Q: What does r²SCAN give for a sheet of Bi2Te3?
A: The EA is 4.40 eV.

Q: What does LDA give for the (010) surface of FeB4 [Pnnm] (7.9 Å film) (remark: doubtful)?
A: The work function Φ is 5.96 eV.